DFT results

[rev-vdW-DF2] 2,2,6,6-tetramethyl-3,5-heptanedione (enol) adsorbed on W(110), with half a layer of O in threefold hollows (2×1), molecular adsorption, coverage 0.59 nm⁻²: shortest bond from adsorbate O to surface W = 2.22 Å